DFT-HSE06 gives BaZnF4 (space group I-42m) a magnetic moment of 0.00 μB per atom.
DFT-HSE06 gives NaTaSe2 (space group P6_3/mmc) a calculated band gap of 0.95 eV.
DFT-r2SCAN predicts that AlCr2AsO8 (space group Imm2) has a largest atomic moment of 1.77 μB, a magnetisation of 0.42 T, a size of the spin polarisation at Fermi level of 100 % and a lead of parallel spins over the best other order of 26.3 meV per magnetic atom.
r2SCAN+rVV10 gives Gd2NBr2 (space group R-3m) a volume of 23.0 Å³ per atom.
DFT-PBE gives NaSiBO4 (space group Pc) a formation energy of -2.49 eV per atom.
DFT-r2SCAN predicts that Ca2PN3 (space group Cmce) has a magnetic moment of 0.00 μB per atom.
r2SCAN+rVV10 predicts that cubic K2SnI6 has a volume of 41.9 Å³ per atom.
DFT-r2SCAN predicts that Sr3Co2W2O12 (space group P-4m2) has a magnetic moment of 0.00 μB per atom.
DFT-r2SCAN predicts that PrLuO3 perovskite has a density of 8.37 g/cm³ and an energy above competing phases of -2 meV/atom.
r2SCANh predicts that ordered In0.5Al0.5P (space group Pna2_1) has a magnetic moment of 0.00 μB per atom.
r2SCAN+rVV10 gives Cu2TiS2 (space group P-3m1) a calculated least direct gap of 0.36 eV.
r2SCAN+rVV10 gives BaZn(OH)4 (space group P4bm) a density of 4.04 g/cm³, an energy above competing phases of 41 meV/atom and a cohesive energy of 4.08 eV/atom.